First-principles data

formula & space group & system & method & remark & magnetic moment per atom [μB per atom] \\
\hline
CoCuAl2 & - & (110) film, about 10 Å thick, with Ni for the outermost Al & PBEsol & - & 0.26 \\
Fe3CoPdNi & Amm2 & (010) surface, 3.6 Å film & r2SCAN+rVV10 & - & 2.03 \\
Co3Pd5FeNi3 & P31m & - & PBE & - & 1.01 \\
CoIr & R-3m & - & WC & not the ground state & 0.79 \\
IrMnBr6 & C2/c & - & HSE06 & - & 0.50 \\
CoRu & R-3m & (11-20)-oriented surface, 3.9 Å film & PBEsol & not the ground state; doubtful & 0.74 \\
ferrite (iron) & - & (111)-oriented surface, 6.6 Å film & PBE & - & 2.55 \\
Pt3VSe8 & P-3m1 & - & PBE+D3(BJ) & - & 0.14 \\
CoFeNbSi & F-43m & - & PBE & - & 0.49 \\
MnCaSi & P4/nmm & (100)-oriented surface, 3.9 Å film & PBEsol & - & 1.04 \\
PtNi & R-3m & (10-10)-oriented surface, 4.6 Å film & PBEsol & - & 0.56 \\
PdFeMnSi & F-43m & (110)-oriented surface, 8.2 Å film & r2SCAN & - & 1.37 \\
Cr4O4Br3Cl & - & two-dimensional (2D) nanosheet & HSEsol & - & 1.00 \\
Mn2LaSi2 & I4/mmm & (101)-oriented surface, 7.4 Å film & PBEsol & - & 0.87 \\
CoTa2O6 & P42/mnm & (001) surface, 18.0 Å film & HSE06 & - & 0.33 \\
Ni4MgCaO8 & I-4 & - & PBE & - & 0.29 \\